First-principles data

According to rev-vdW-DF2, Co on Mo's site beside O on S's site in free-standing monolayer 2H-MoS2 (remark: a lower bound, as the guest's own compounds aren't counted; not checked against measurements) has an E_f(q = 0) (Mo-rich, Co from hcp Co, O from O2 gas) of 0.99 eV and an E_f(q = 0) (S-rich, Co from hcp Co, O from O2 gas) of -0.35 eV. According to rev-vdW-DF2, free-standing 2H-WSe2 monolayer with Lu at the W site (remark: a lower bound, as the guest's own compounds aren't counted; not checked against measurements) has an E_form (neutral, W-rich, hcp Lu reservoir) of -0.03 eV and an E_form (neutral, Se-rich, hcp Lu reservoir) of -1.51 eV.